compound; case; theory; remark; result
HF adsorption on Ge(100)-2×1 with a single Cl on each atom of every dimer; not dissociated, surface concentration 0.78E14 cm-2; r2SCAN+rVV10; -; "shortest hydrogen bond (F-H···Cl, from the adsorbate's H to the acceptor) 2.15 Å; largest change in F-H bond length on adsorption 0.021 Å"
CF3COOH adsorbed on Si(100)-(2×1), with one Cl on each dimer atom; coverage 0.85 per nm², intact; r2SCAN+rVV10; at best metastable, as a reacted form is lower in r2SCAN+rVV10; "shortest hydrogen bond (O-H···Cl, from the adsorbate's H to the acceptor) 2.60 Å; largest change in C-O bond length on adsorption -0.004 Å; largest change in O-H bond length on adsorption 0.004 Å; largest change in C-C bond length on adsorption 0.001 Å"
SiH(NMe2)3 adsorbed on hydroxylated wurtzite ZnO(10-10), with 3.0 terminal OH, 3.0 bridging OH and 3.0 H2O per nm²; coverage 0.75 per nm², intact; r2SCAN+rVV10; -; "shortest hydrogen bond (O-H···N, from the surface's H to the acceptor) 1.87 Å; largest change in Si-N bond length on adsorption 0.028 Å; largest change in C-N bond length on adsorption 0.016 Å"
NH2 adsorbed on β-Si3N4(0001) with 6.0 NH2 and 6.0 NH per nm²; not dissociated, surface concentration 0.67E14 cm-2; r2SCAN+rVV10; -; "shortest hydrogen bond (N-H···N, from the surface's H to the acceptor) 2.14 Å; largest change in N-H bond length on adsorption 0.004 Å"
acetone adsorbed on hydroxylated α-Al2O3(0001), with 15.3 bridging OH per nm²; not dissociated, surface concentration 0.73E14 cm-2; r2SCAN+rVV10; -; "shortest hydrogen bond (O-H···O, from the surface's H to the acceptor) 1.93 Å; largest change in C-O bond length on adsorption 0.010 Å"
pyrrolidine adsorbed on α-cristobalite SiO2(101) with 4.9 single silanols per nm²; not dissociated, surface concentration 0.61E14 cm-2; r2SCAN+rVV10; -; "shortest hydrogen bond (O-H···N, from the surface's H to the acceptor) 1.41 Å; largest change in C-N bond length on adsorption 0.015 Å"
HCOOH on NH-covered TiN(111) (θ = 1 ML NH, next-layer N sites); not dissociated, surface concentration 1.08E14 cm-2; r2SCAN+rVV10; an idealized termination; "shortest hydrogen bond (O-H···N, from the adsorbate's H to the acceptor) 1.84 Å; largest change in O-H bond length on adsorption 0.035 Å; largest change in C-O bond length on adsorption -0.019 Å; largest change in C-H bond length on adsorption 0.002 Å"
butanal adsorbed on 4H-SiC(0001), with one OH on each top Si atom; not dissociated, surface concentration 1.02E14 cm-2; r2SCAN+rVV10; an idealized termination; shortest hydrogen bond (O-H···O, from the surface's H to the acceptor) 1.95 Å
Mo(CO)6 adsorbed at the hydroxylated (001) surface of anatase TiO2, with a terminal OH density of 4.7 nm⁻²; not dissociated, surface concentration 0.78E14 cm-2; r2SCAN+rVV10; the real surface's reconstruction is left out; "shortest hydrogen bond (O-H···O, from the surface's H to the acceptor) 2.15 Å; largest change in Mo-C bond length on adsorption 0.015 Å"
HF adsorption on chlorinated monoclinic HfO2(-111) bearing 2.3 μ1-Cl and 6.9 μ2-Cl per nm²; not dissociated, surface concentration 0.76E14 cm-2; r2SCAN+rVV10; at best metastable, as a reacted form is lower in r2SCAN+rVV10; "shortest hydrogen bond (F-H···Cl, from the adsorbate's H to the acceptor) 2.08 Å; largest change in F-H bond length on adsorption 0.022 Å"
HF on am-Ta2O5 with a surface OH concentration of 4.7×10¹⁴ cm⁻²; not dissociated, surface concentration 0.79E14 cm-2; r2SCAN+rVV10; "one small patch, and a learned potential made the glass; the surface is metastable, as it has a lower form"; "shortest hydrogen bond (F-H···O, from the adsorbate's H to the acceptor) 1.43 Å; largest change in F-H bond length on adsorption 0.085 Å"